Within DFT-PBEsol, a neutral Ba vacancy (V_Ba) in AgAu4Ba2Si3 in No. 115 (30-atom cell) is found to have a DOS within ~0.4 eV of EF of 0.434 states/eV per atom.

Within rVV10, WMo3N2 in P-4m2 is found to have a DOS within ~0.4 eV of EF of 0.611 states/eV per atom.

Neutral antisite Au on the Ga sublattice (Au_Ga) in GaAg4Au in No. 38 (36-atom cell) was studied in DFT-r2SCAN, where its DOS within ~0.4 eV of EF equals 0.258 states/eV per atom.

Cu2PtMn in No. 139 was studied in DFT-r2SCAN, where its DOS within ~0.4 eV of EF equals 0.341 states/eV per atom, its spin polarization ratio near the Fermi energy equals -15.82 % and its maximum spin magnetic moment on a single atom equals 4.071 μB.